Calculated properties

1. Tb₃Rh₄Ge₁₃ (space group Pm3̄n, No. 223): r²SCAN formation energy -0.53 eV/atom
2. RbNdSiSe₄ (space group P2₁/m, No. 11): r²SCAN+rVV10 formation energy -1.46 eV/atom